[r²SCAN] K2Ni2PuS4 (space group C2/m): average volume per atom = 22.1 A^3/atom
[r²SCAN] CuGaNbZn (space group Pmmm): calculated E_gap = 0.00 eV
[r²SCAN] In5RhU (space group P4/mmm): Fermi-level DOS including spin-orbit effects = 0.37 per eV per atom
[r²SCAN] sodium tetrahydroxyborate (space group P212121): E_above_hull = 0.0 meV atom⁻¹, cohesive energy = 4.42 eV/atom, mass per unit volume = 2.08 g/cm³; vs expt.: NaB(OH)4 (triclinic, P-1): density 1.91 g/cm³ (specific gravity)
[r²SCAN] Ca2Pd2Sn (space group C2/c): perceptual lightness L* = 80, CIELAB a* = 0.00, b* = 7, C*ab = 7
[r2SCAN+rVV10 shifted to the HSE06 gap] C6H4Cl2N2O (space group C2/c): RI at 589 nm (along b) = 1.63, refractive index at 44° from [001] at a wavelength of 589 nm = 1.88, refractive index at 589 nm in a direction 16° from the a axis = 2.20
[r²SCAN] AmBi2IO4 (space group P4/mmm): splitting between the top valence band and the next same-spin band = 0.00 eV
[r2SCAN+U] VOF2 (space group P1): calculated E_gap = 1.36 eV